Simulation summary

formula	space group	theory	density of states at the Fermi level with spin-orbit coupling [per eV per atom]
La6BiAs5	C2/m	r²SCAN+rVV10	0.07